Q: What does r2SCAN give for InNa [No. 227]?
A: The ΔHf is -0.25 eV/atom.

Q: What does r2SCAN give for NaLuSiO4 [Pnma]?
A: The ΔHf is -3.20 eV/atom.

Task: estimate the r2SCAN+rVV10 result for P3N3Cl3F3 [No. 36].
Answer: ΔHf -1.35 eV/atom

Task: estimate the r2SCAN+rVV10 result for C12H14HgN6S2 [No. 2].
Answer: ΔHf -0.05 eV/atom

Q: What does r2SCAN give for Ag3As2Se4 [No. 15]?
A: The ΔHf is -0.05 eV/atom.

Task: estimate the r2SCAN result for Cm2SiO4(CO3) [No. 2].
Answer: ΔHf -2.97 eV/atom

Task: estimate the r2SCAN+U+rVV10 result for lishizhenite (ZnFe2(SO4)4·14H2O).
Answer: ΔHf -1.28 eV/atom

Q: What does r2SCAN give for SnFe3 [No. 139]?
A: The ΔHf is 0.12 eV/atom.